Crystal; Case; Functional; Remark; Initial-state O 1s core-level shift (CLS) from the mean O binding energy in the defect-free film [eV]; Defect-induced initial-state shift in the O 1s binding energy of the same atom [eV]
a-InGaZnO4 at a low density of 5.53 g/cm³; "O atom (bonded to 1 In, 1 Ga and 1 Zn; to 1 In, 1 Ga and 2 Zn without the defect; 3.09 Å from the defect) at an O vacancy (charge +2; the missing O was bonded to 2 In, 1 Ga and 1 Zn; nearest metals Ga at 2.2 Å, In at 2.3 Å, In at 2.6 Å, Zn at 3.7 Å and Zn at 3.7 Å)"; r2SCAN meta-GGA; "not checked against measurements; a learned potential made the glass; includes a lasting rearrangement of the glass; without the cell's charged background, about 0.2 eV higher per unit of positive charge; with the core hole its sign may differ"; -0.58; -0.78